Computed values

[r2SCAN] Dy2O3 (Ia-3), F on O's site (remark: this charge state isn't settled): shortest F–Dy separation, defect charge 0 = 2.35 Å, F dopant offset from the lattice site at q = 0 = 0.04 Å